DFT results

Q: What does r2SCAN give for NdFeSi (space group P4/nmm, #129) (remark: metallic, and in good metals electrons carry most of the heat)?
A: The Pugh's ratio B/G is 2.01, the vl is 4.51 km/s, the shear-wave speed cs is 2.46 km/s, the average elastic wave velocity vm is 2.75 km/s, the θD is 303 K and the κph,min is 0.72 W m-1 K-1.

Task: estimate the r2SCAN+rVV10 result for C2H8NCl (space group P2_1/m, #11).
Answer: mh at 19° to [100] 4.0 mₑ, hole mass along the b-axis 5.5 mₑ and hole effective mass at 19° from the c* axis 15 mₑ

Task: estimate the r2SCAN result for MgTi2S4 (space group C2/m, #12).
Answer: mean atoms-in-molecules (AIM) basin volume for Mg 5.6 Å^3, mean atoms-in-molecules (AIM) basin volume for Ti 9.5 Å^3 and mean atoms-in-molecules (AIM) basin volume for S 26.0 Å^3

Task: estimate the r2SCAN result for Ag2Au3Sn2 (space group P-1).
Answer: unscreened plasma energy of the conduction electrons 5.99 eV, smallest principal value of unscreened ħω_p 5.48 eV, lowest bulk plasmon energy 10.76 eV, localised surface plasmon Q factor (−ε1/ε2) for 633 nm light 0.47, solar absorptance of an opaque sample 30 % and light transmittance τv of a 10 nm layer 20 %